We ran r²SCAN on LaMgAl3 in I-4m2 and found that its wavelength of the reflectance dip is 520 nm and its reflectance at the dip is 57 %.

When In2PuCl6 in #14 is calculated with r2SCAN+U, the principal component of the electric field gradient at the indium site is -1.21 ×10²¹ V/m², the (Vxx − Vyy)/Vzz at the In site is 0.71, the absolute value of the nuclear quadrupole coupling constant of indium is 22.6 MHz and the highest nuclear quadrupole resonance frequency of indium is 3.61 MHz.

When Ca2AgAl3 in #194 is calculated with r²SCAN, the imaginary part of the dielectric constant due to interband transitions at 3 eV is 11 and the imaginary part of the dielectric constant due to interband transitions at 5 eV is 5.3.

When Sb2Te3 in #12 is calculated with r2SCAN+rVV10 shifted to the HSE06 gap, the n (E ∥ b, λ = 589 nm) is 5.23, the refractive index at 589 nm at 22° to the c axis is 5.18 and the RI at 589 nm (vibration direction 28° from a) is 6.44. As measured, Sb2Te3 (trigonal, R-3m) has a refractive index of 9.

When Sr3In3Sn8 in #71 is calculated with r²SCAN, the ρλ along the worst axis is 29.3 ×10⁻¹⁶ Ω m².

We ran r²SCAN on YIrB4 in #55 and found that its imaginary part of the dielectric constant due to interband transitions at 3 eV is 14 and its imaginary part of the dielectric constant due to interband transitions at 5 eV is 11.

When Y5RhAu4 in P4/mmm is calculated with r²SCAN (remark: metallic, and in good metals electrons carry most of the heat), the B/G is 2.90, the longitudinal sound velocity is 3.82 km/s, the transverse speed of sound is 1.86 km/s, the average acoustic velocity is 2.09 km/s, the ΘD is 220 K and the minimum lattice contribution to the thermal conductivity is 0.53 W m-1 K-1.

We ran r²SCAN on Sr2Pd3Ga2 in C2/m and found that its spectral width of the hyperbolic regime is 0.00 eV and its average interband ε₂ between 800 and 2500 nm is 29.

When Li10N3Br in #187 is calculated with r2SCAN shifted to the HSE06 gap, the ordinary-ray index of refraction at a wavelength of 589 nm is 2.21 and the refractive index for 589 nm light polarised parallel to the c-axis is 2.19.

When NaTlFe2Cl8 in #12 is calculated with r2SCAN+U+rVV10, the magnitude of the Fe spin magnetic moment with spin-orbit coupling is 3.89 μ_B and the magnitude of the Cl spin magnetic moment with spin-orbit coupling is 0.14 μ_B.

We ran r2SCAN+rVV10 on RbInS2 in #140 and found that its shear modulus is 17.4 GPa, its Young's modulus is 43.6 GPa, its lateral contraction ratio ν is 0.25, its mass density is 4.10 g/cm³, its bulk modulus of elasticity is 27.9 GPa and its elastic anisotropy index Aᵁ is 1.2.

We ran r2SCAN+U+rVV10 on Rb2CuMnI6 in #8 and found that its mean Bader charge on rubidium atoms is 0.85 e, its mean Bader charge on copper atoms is 0.49 e, its mean Bader charge on manganese atoms is 1.19 e and its mean Bader charge on iodine atoms is -0.56 e.